Calculations on Ti_1 on clean InP(110) with r2SCAN+rVV10 yield a d_min(adatom–P) at the saddle point of the lowest-energy hopping path of 2.46 angstrom, an adatom height at the transition state of the easiest hop, relative to the clean surface's outermost atom of 0.00 angstrom, a Bader charge at the saddle point of the lowest-barrier hop of 1.16 e and an adatom spin moment magnitude (Hirshfeld) at the lowest-barrier hopping saddle point of 1.71 Bohr magnetons.